First-principles data

Pd2AuIn (space group Fm-3m) by r²SCAN → volume-normalized absorption cross section of a small nanosphere in water (400–700 nm) 29 μm²/μm³, volume-normalized absorption cross section of a small nanosphere in water (700–1350 nm) 5.2 μm²/μm³
tetragonal Y₅Pd₄Zn (space group P4/mmm) by r²SCAN → volume-normalized absorption cross section of a small nanosphere in water (400–700 nm) 31 μm²/μm³, volume-normalized absorption cross section of a small nanosphere in water (700–1350 nm) 7.3 μm²/μm³
Ta8N (space group P42/mnm) by r²SCAN → volume-normalized absorption cross section of a small nanosphere in water (400–700 nm) 14 μm²/μm³, volume-normalized absorption cross section of a small nanosphere in water (700–1350 nm) 5.5 μm²/μm³
hexagonal Ba₂Mg₆Sn₃ (space group P6̄2m) by r²SCAN → volume-normalized absorption cross section of a small nanosphere in water (400–700 nm) 12 μm²/μm³, volume-normalized absorption cross section of a small nanosphere in water (700–1350 nm) 3.9 μm²/μm³
rhombohedral ordered Hf₀.₇₅Ti₀.₂₅Al₂ (space group R3m) by r²SCAN → volume-normalized absorption cross section of a small nanosphere in water (400–700 nm) 11 μm²/μm³, volume-normalized absorption cross section of a small nanosphere in water (700–1350 nm) 3.4 μm²/μm³
monoclinic TaAu₅ (space group C2/m) by r²SCAN → volume-normalized absorption cross section of a small nanosphere in water (400–700 nm) 17 μm²/μm³, volume-normalized absorption cross section of a small nanosphere in water (700–1350 nm) 4.5 μm²/μm³
cubic TaFe₄Ir (space group F4̄3m) by r²SCAN → volume-normalized absorption cross section of a small nanosphere in water (400–700 nm) 12 μm²/μm³, volume-normalized absorption cross section of a small nanosphere in water (700–1350 nm) 3.9 μm²/μm³
Sr2Ag3Sn2 (space group C2/m) by r²SCAN → volume-normalized absorption cross section of a small nanosphere in water (400–700 nm) 20 μm²/μm³, volume-normalized absorption cross section of a small nanosphere in water (700–1350 nm) 5.3 μm²/μm³
tetragonal FeAlSi (space group I4mm) by r²SCAN → volume-normalized absorption cross section of a small nanosphere in water (400–700 nm) 5.0 μm²/μm³, volume-normalized absorption cross section of a small nanosphere in water (700–1350 nm) 3.9 μm²/μm³
TiNbGe (space group P-62m) by r²SCAN → volume-normalized absorption cross section of a small nanosphere in water (400–700 nm) 14 μm²/μm³, volume-normalized absorption cross section of a small nanosphere in water (700–1350 nm) 3.4 μm²/μm³
tetragonal ZrNiRh₂ (space group P4/mmm) by r²SCAN → volume-normalized absorption cross section of a small nanosphere in water (400–700 nm) 8.0 μm²/μm³, volume-normalized absorption cross section of a small nanosphere in water (700–1350 nm) 4.9 μm²/μm³
Rh3IrCu (space group P-1) by r²SCAN → volume-normalized absorption cross section of a small nanosphere in water (400–700 nm) 7.6 μm²/μm³, volume-normalized absorption cross section of a small nanosphere in water (700–1350 nm) 1.5 μm²/μm³
tetragonal Mg₉InAl₂ (space group P4/mmm) by r²SCAN → volume-normalized absorption cross section of a small nanosphere in water (400–700 nm) 6.5 μm²/μm³, volume-normalized absorption cross section of a small nanosphere in water (700–1350 nm) 1.5 μm²/μm³
alpha-Ti (space group P6₃/mmc) by r²SCAN → volume-normalized absorption cross section of a small nanosphere in water (400–700 nm) 12 μm²/μm³, volume-normalized absorption cross section of a small nanosphere in water (700–1350 nm) 3.7 μm²/μm³
trigonal CsCd₂F₆ (space group P3̄1m) by r²SCAN → volume-normalized absorption cross section of a small nanosphere in water (400–700 nm) 9.4 μm²/μm³, volume-normalized absorption cross section of a small nanosphere in water (700–1350 nm) 12 μm²/μm³
Pt2RhIn (space group P4/mmm) by r²SCAN → volume-normalized absorption cross section of a small nanosphere in water (400–700 nm) 14 μm²/μm³, volume-normalized absorption cross section of a small nanosphere in water (700–1350 nm) 4.5 μm²/μm³
tetragonal YCo₂BP (space group I4mm) by r²SCAN → volume-normalized absorption cross section of a small nanosphere in water (400–700 nm) 17 μm²/μm³, volume-normalized absorption cross section of a small nanosphere in water (700–1350 nm) 7.0 μm²/μm³
VNi6Pd (space group P4/mmm) by r²SCAN → volume-normalized absorption cross section of a small nanosphere in water (400–700 nm) 10 μm²/μm³, volume-normalized absorption cross section of a small nanosphere in water (700–1350 nm) 2.3 μm²/μm³
Sc6GeAs2Se3 (space group C2/m) by r²SCAN → volume-normalized absorption cross section of a small nanosphere in water (400–700 nm) 14 μm²/μm³, volume-normalized absorption cross section of a small nanosphere in water (700–1350 nm) 10 μm²/μm³
cubic Re₂Co₂₁B₆ (space group Fm3̄m) by r²SCAN → volume-normalized absorption cross section of a small nanosphere in water (400–700 nm) 12 μm²/μm³, volume-normalized absorption cross section of a small nanosphere in water (700–1350 nm) 3.5 μm²/μm³
La2Rh3Ga5 (space group Ibam) by r²SCAN → volume-normalized absorption cross section of a small nanosphere in water (400–700 nm) 17 μm²/μm³, volume-normalized absorption cross section of a small nanosphere in water (700–1350 nm) 5.8 μm²/μm³
monoclinic Ca₅Ga₂Ge₅ (space group C2/m) by r²SCAN → volume-normalized absorption cross section of a small nanosphere in water (400–700 nm) 17 μm²/μm³, volume-normalized absorption cross section of a small nanosphere in water (700–1350 nm) 5.8 μm²/μm³
orthorhombic Ba₂Pd₃Ga (space group Cmcm) by r²SCAN → volume-normalized absorption cross section of a small nanosphere in water (400–700 nm) 20 μm²/μm³, volume-normalized absorption cross section of a small nanosphere in water (700–1350 nm) 6.4 μm²/μm³
tetragonal BaAg₆Sb₂ (space group P4/mmm) by r²SCAN → volume-normalized absorption cross section of a small nanosphere in water (400–700 nm) 16 μm²/μm³, volume-normalized absorption cross section of a small nanosphere in water (700–1350 nm) 9.3 μm²/μm³